Al–CH3CH(CH2)CH3 bond cleavage in Al(CH3CH(CH2)CH3)(Cp)* to give Al(Cp)* and CH3CH(CH2)CH3* on the Al/Ru-terminated (110) surface of RuAl | r2SCAN+rVV10//rev-vdW-DF2 (remark: the same calculation in rev-vdW-DF2 missed its lab check; an adsorbate's ring lies on the surface, and has nearly left its metal; the barrier may be far too high, as the top wasn't joined to the reactant; no saddle, as the path falls straight to the products; the slab's lower magnetic state isn't used) | barrier along the proposed path, relative to the adsorbed reactant: 0.77 eV
amorphous Si2N2O with 1.7 NH2, 3.4 OH and 3.4 NH per nm², etch step (*NH)(*O)SiF2 + HCl(g) → (*NH)SiClF2 + *OH (HCl breaking the Si-O back bond; once the site has reacted with 1 HF), at the Si that starts bonded to F at 1.58, F at 1.60, O at 1.62 and N at 1.68 Å, whose 1.62 Å bond breaks, 1.18 nm² cell | HSE06-D3(BJ)//r2SCAN+rVV10 (remark: r2SCAN+rVV10 missed its lab check on barriers; a higher saddle may lie on the way; a proton is already shared or passed in the adsorbed state; its edge-sharing tetrahedra may be unusually reactive; one patch of a glass that a learned potential made; one site of one small amorphous model; the saddle covers only a later part of the step; the surface is metastable, as it has a lower form) | activation energy Ea with respect to the adsorbed reactant state: 2.01 eV
a-GaZnO (Ga:Zn = 5:1), Ga atom (with a share of the trapped electrons; neighbours O at 1.93, 1.95 and 1.97 Å; nearest metal Zn at 2.60 Å; 1.29 Å from the defect) at an O vacancy (charge 0; the missing O was bonded to 2 Ga and 1 Zn; nearest metals Ga at 1.3 Å, Zn at 1.8 Å, Ga at 2.4 Å, Ga at 2.9 Å and Zn at 3.5 Å) | HSE06 ΔSCF on r2SCAN geometries (remark: not checked against measurements; a learned potential made the glass) | Ga 2p XPS binding energy shift vs. the mean over Ga atoms in the defect-free film: -0.77 eV
amorphous 2:1:3 indium-gallium-zinc oxide, H atom (of a hydroxyl; nearest O at 0.966 and 2.37 Å; its O has Zn at 1.94 Å (which has 5 O), Zn at 1.97 Å (5 O)) at interstitial H (charge -1; as a hydroxyl; nearest metals Zn at 2.3 Å, Zn at 2.4 Å, Ga at 2.7 Å, Zn at 2.9 Å and Ga at 3.0 Å) | DFT-r2SCAN (remark: such values missed their lab check, which had only other elements; a learned potential made the glass; it may ionize in a larger cell; metals trap two of the electrons, and in HSE06 such forms are almost never as stable as charge +1) | ²H quadrupolar coupling constant (C_Q): 0.305 MHz | EFG tensor asymmetry: 0.04